First-principles data

According to DFT (PBEsol), layered hexagonal (held flat) BeO with Mg on 8.33% of the cation sites (stress-free, one quasi-random Be44Mg4O48 cell) (remark: not checked against measurements) has a lattice constant a of 2.763 Å and a unit-cell edge c of 4.813 Å. At the PBEsol ΔSCF on r²SCAN+rVV10 geometries level, a surface Ga atom (bonded to 3 O, and to O of the adsorbate; 0.2 Å below the adsorbate-free surface's top heavy atom) beside intact adsorbed hexafluoroacetylacetone (enol) on bare β-Ga2O3(010) (coverage 0.73 per nm²) (remark: its lab check passed, but had no case like this; the surface is metastable, as it has a lower form; at best metastable, as a reacted form is lower; a bond of the surface opens) shows a Ga 2p3/2 binding energy shift relative to the substrate peak of 0.09 eV. At the rev-vdW-DF2 level, Rh_3 on clean InP(110) (lowest form found, including any reaction with the surface) (remark: the same calculation in r2SCAN+rVV10 missed its lab check; an atom lies within the surface; it reacts with the surface, and a lower structure may well be missing) shows an energy per atom to break the cluster up completely into isolated adatoms on the surface of 0.55 eV and an E/atom above the bulk metal of 0.09 eV. According to DFT (r2SCAN), oxygen incorporated on the nitrogen sublattice in h-boron nitride (net spin 0 μB at charge +1 and 1 μB at charge 0) (remark: from an extrapolated curve; such values missed their lab check) has a Franck–Condon energy EFC in final charge state 0, from the ground-state geometry of initial charge state +1 of 1.01 eV and a Huang–Rhys S of the final charge state 0 after a vertical transition at the geometry of charge state +1 of 20. At the rev-vdW-DF2 level, HCHO adsorbed on Mo(110) with an I precoverage of 6.2 nm⁻² (1.12 nm² cell) shows a shortest C–Mo bond length between adsorbate and surface of 2.18 Å, a shortest O–Mo bond length between adsorbate and surface of 2.13 Å, a C–H bond length in the adsorbate of 1.10 Å and a C–O bond length in the adsorbate of 1.43 Å. At the harmonic transition-state theory on RPBE//rev-vdW-DF2 level, the reaction AlH3(N(CH3)3)* → AlH2(N(CH3)3)* + H* on Al-terminated γ-TiAl(110) precovered with 3.7 N(CH3)2 per nm² (1.37 nm² cell) (remark: the layer rearranges into a higher form than its reference, and a lower one may exist; may be too fast, as any rise to the separated fragments isn't counted) shows a log₁₀ of the reaction probability per gas-surface collision at 300 °C, without blocking by the layer of -8.0. According to rev-vdW-DF2, chd adsorbed on Ru(0001) precovered with 11.8 H per nm² (1.02 nm² cell, chd: 1,3-cyclohexadiene) has a shortest C–Ru bond length between adsorbate and surface of 2.19 Å and a longest C-C bond length in the adsorbate of 1.53 Å. According to HSE06 on r²SCAN geometries, a single Y impurity atom in fluorosilicate glass (FSG) (SiOF) with 7% F (charge 0, mean over cells' lowest sites) (remark: not checked against measurements; the glass is a bond-switching model; charge or spin leaves the guest in some cells) has a formation energy with μ_Y set to the energy of an isolated Y atom of -3.16 eV.